formula	space group	case	theory	remark	result
3C-silicon carbide	F-43m	Au in an interstitial position, dopant-favourable growth limit, μ_Au − μ_Au(elemental) = 0 eV	r²SCAN with HSE06 band edges	a lower state may be missing; the guest may have taken a host atom's site; not checked against measurements	formation energy in the +2 charge state with the Fermi level at the valence band maximum 7.45 eV
a-In-Ga-O (cation ratio In:Ga = 1:1)	-	O atom (bonded to 1 In and 2 Ga; 3.99 Å from the defect) at interstitial H (charge +1; as a hydroxyl; nearest metals Ga at 2.4 Å, Ga at 2.4 Å, In at 2.8 Å, In at 2.9 Å and Ga at 3.0 Å)	r²SCAN	not checked against measurements; a learned potential made the glass; includes a lasting rearrangement of the glass; without the cell's charged background, about 0.2 eV higher per unit of positive charge; with the core hole its sign may differ	O 1s BE shift (initial state only) vs. mean O BE of the defect-free film 0.11 eV; ΔE_B(O 1s, initial state) with respect to the same site in the defect-free cell 0.01 eV
interstitial H in amorphous Ga2O3	-	180-atom sample no. 5	DD-PBE0 + transition-state theory with r²SCAN prefactors	a learned potential made the glass; the activation energy is too high, to judge by measurements	log10 D (cm²/s) at 100 °C, q = +1 -19.1; log10 D (cm²/s) at 200 °C, q = +1 -15.4; log10 D (cm²/s) at 300 °C, q = +1 -13.0; log10 D (cm²/s) at 400 °C, q = +1 -11.3
reaction SiH3Cl* → SiH2Cl* + H* on Si-terminated PtSi(011) (axes b < a < c) precovered with 17.7 Pt per nm²	-	periodic surface cell of 1.58 square nanometres	rev-vdW-DF2	not checked against measurements; an adsorbed state may be short-lived; it may split as it lands	Δ_rE for separately adsorbed species -1.29 eV
cubic aluminum	Fm-3m	random substitution of aluminum by platinum, 2.9 defects per 100 lattice sites, static lattice, directionally averaged	PBEsol + Kubo-Greenwood	-	electrical resistivity in the T → 0 limit 6.9 μΩ cm; residual resistivity per unit defect concentration 2.4 μΩ cm per % of sites
O vacancy near the interface of HfO2/SiO2 on Si(001) (model 2)	-	3.1 Å into the amorphous HfO2 from interface 3, the second interface of SiO2 with HfO2, at a site bonded to 3 Hf, Fermi level at the VBM of Si, against O2 molecules	HSE06	one site in one model; a nearby site is lower; a lower state of another sort isn't counted; includes a wider rearrangement of the stack; not converged with the cell's size; a lower structure may be missing; not checked against measurements	ΔH_f (q = +2) 4.15 eV
a-Ga-Zn-O (cation ratio Ga:Zn = 2:1)	-	O atom (bonded to 2 Ga and 1 Zn; 2.64 Å from the defect) at interstitial H (charge +1; as a hydroxyl; nearest metals Ga at 2.4 Å, Zn at 2.5 Å, Zn at 2.6 Å, Ga at 2.7 Å and Ga at 3.0 Å)	HSE06 on r²SCAN geometries	such values missed their lab check; a learned potential made the glass; includes a lasting rearrangement of the glass	C_Q(¹⁷O) 5.86 MHz
first transition state in the aqueous cleavage of the Si-Si bond of SiH3-SiH3 (a cluster model of silicon) by HF	-	4 further explicit waters, etchant at 1 mol/L, associative path; at this point: Si-F forms and 2 H transfers	ωB97M-V/SMD//B3LYP-D4	-	Wiberg bond index of the Si–Si bond to the leaving group 1; IAO atomic charge at the Si centre 0.48 e; IAO charge on the leaving Si 0.37 e; Si-F Wiberg bond order (forming bond) 0.14
chlorinated rutile TiO2(110), with 2.6 terminal Cl and 2.6 bridging Cl per nm²	-	etch step *TiCl2 + HF(g) → *TiCl2-F + H (on 1 O), where F is shared with Ti (HF splitting its H-F bond), at a site where one Ti atom starts bonded to O at 1.83, O at 1.84, O at 1.96, O at 2.01, Cl at 2.47, Cl at 2.50 Å, 1.15 nm² cell	ωB97M-V//r²SCAN+rVV10	not checked against measurements; a higher saddle may lie on the way; includes the strain of a crowded layer; sensitive to the slab's thickness; the saddle covers only a later part of the step	E(TS) − E(adsorbed state) 1.34 eV; transition-state energy vs. reactants at infinite separation 0.44 eV
reaction MoHCp(CO)3* + H* → MoH(CO)3* + CpH* on Mo(110) precovered with 11.4 H per nm²	-	periodic surface cell of 1.75 square nanometres	r²SCAN+rVV10//rev-vdW-DF2	the same calculation in rev-vdW-DF2 missed its lab check on clean surfaces' barriers; the barrier may be far too high, as the path may not begin at the reactant's lowest pose; the path's real top is probably higher; only an estimate, as no saddle converged; the clean surface's cell may differ in width; the clean surface's value is doubtful	change in transition-state energy from the clean surface, with both energies relative to the gas 1.94 eV
antipolar Pbca HfO2 (100) slab in vacuum (5 cation layers)	-	indices based on a 10.0 × 5.2 × 5.0 Å unit cell, bare surfaces	one-shot HSE06 on r²SCAN+rVV10 orbitals and geometries	not checked against measurements; it may have no barrier to the lower form; only metastable	surface energy σ (mean of both faces) 2.01 J/m²; E − E(bulk monoclinic P21/c) 715.7 meV per cation
densified glassy SiO2	-	reaction Si-O + H2 → Si-H + H-O of one molecule with one Si-O bond, at a single Si–O bond (length 1.65 Å) picked for a low-lying product, the Si attacked having 4 O bonded and the O leaving having 2 Si, angled 124° to the bond, product structure	r²SCAN+rVV10	the glass is a bond-switching model	Si–O distance (attacked atom to leaving atom) 3.46 Å; Si–H distance (attacked atom to the molecule's attacking atom) 1.45 Å; distance d(H–H) between the molecule's attacking atom and the atom being transferred 2.09 Å; internuclear distance r from the migrating H to the leaving-group O 0.97 Å